Simulation summary

- orthorhombic Mg1 O4 Pd1 Zn1 [Imma, orthorhombic]: DFT (r2SCAN) average Bader volume per Mg atom 4.4 Å3, average Bader volume per Zn atom 10.9 Å3, average Bader volume per Pd atom 10.9 Å3, average Bader volume per O atom 12.3 Å3
- monoclinic Cs2 Se3 Sn1 [C2/m, monoclinic]: r²SCAN+rVV10 average Bader volume per Cs atom 40.7 Å3, average Bader volume per Sn atom 21.6 Å3, average Bader volume per Se atom 44.0 Å3
- monoclinic Co4 La8 Mg1 [C2/m, monoclinic]: DFT (r2SCAN) average Bader volume per La atom 30.1 Å3, average Bader volume per Mg atom 48.3 Å3, average Bader volume per Co atom 25.0 Å3
- orthorhombic Pd1 Zn5 [Pmmn, orthorhombic]: DFT (r2SCAN) average Bader volume per Pd atom 17.6 Å3, average Bader volume per Zn atom 13.2 Å3